- Zn₂AuY₃ (P3̄m1, trigonal): PET-OMAD-S (machine-learned potential) elastic tensor component C44 28.58 GPa, ν (Hill average) 0.304, aggregate compressional wave velocity V_P 3.892 km s⁻¹, transverse elastic wave velocity in the polycrystal 2.065 km s⁻¹, Debye characteristic temperature from elastic data 245.1 K